First-principles data

Within r2SCAN with HSE06 band edges, a vacancy on the carbon sublattice (V_C) in Sr3CoC3N3 (P63/m) (in the growth that favours it most) is found to have a formation energy in the +2 charge state with the Fermi level at the valence band maximum of 0.87 eV, a formation energy in the +1 charge state with the Fermi level at the valence band maximum of 0.50 eV, a formation energy in the 0 charge state with the Fermi level at the valence band maximum of 0.98 eV, a formation energy in the -1 charge state with the Fermi level at the valence band maximum of 1.82 eV and a formation energy in the -2 charge state with the Fermi level at the valence band maximum of 3.34 eV.

Zn on Sr's site in Sr2ZnP2 (Cmc21) (site 4a at 0 0.03 0, in the growth that favours it most) was studied in r2SCAN+rVV10 with HSE06 band edges, where its formation energy in the +2 charge state with the Fermi level at the valence band maximum equals 2.11 eV, its formation energy in the 0 charge state with the Fermi level at the valence band maximum equals 1.26 eV, its formation energy in the -1 charge state with the Fermi level at the valence band maximum equals 3.10 eV and its formation energy in the -2 charge state with the Fermi level at the valence band maximum equals 4.55 eV.